Calculated properties

At the DFT (r2SCAN) level, the (001) face of LuNiAl2 (space group No. 63) (16.9 Å thick film) shows a surface energy of 1.98 J/m2.